Calculated properties

scalar-relativistic PBE0 gives an isolated pair of neutral Tc and Pt atoms (lowest electronic state found, head-on collision, by centre-of-mass energy) (remark: not checked against measurements) a distance of closest approach (at 300 eV) of 0.961 Å, a distance of closest approach (at 1000 eV) of 0.730 Å and a distance of closest approach (at 3000 eV) of 0.535 Å.
scalar-relativistic Hartree-Fock predicts that an isolated pair of neutral Ni and Cd atoms (lowest electronic state found, head-on collision, by centre-of-mass energy) (remark: not checked against measurements) has a distance of closest approach (at 3000 eV) of 0.4425 Å.
scalar-relativistic MP2 predicts that a single gas-phase pair of neutral Fe and Xe atoms (lowest electronic state found, head-on collision, by centre-of-mass energy) (remark: not checked against measurements) has a distance of closest approach (at 3 eV) of 2.044 Å, a distance of closest approach (at 10 eV) of 1.683 Å, a distance of closest approach (at 30 eV) of 1.410 Å, a distance of closest approach (at 300 eV) of 0.872 Å and a distance of closest approach (at 1000 eV) of 0.624 Å.
scalar-relativistic ωB97M-V predicts that a single gas-phase pair of neutral N and As atoms (lowest electronic state found, head-on collision, by centre-of-mass energy) (remark: not checked against measurements) has a distance of closest approach (at 1 eV) of 1.273 Å, a distance of closest approach (at 3 eV) of 1.236 Å, a distance of closest approach (at 10 eV) of 1.147 Å, a distance of closest approach (at 30 eV) of 1.009 Å, a distance of closest approach (at 100 eV) of 0.799 Å and a distance of closest approach (at 300 eV) of 0.580 Å.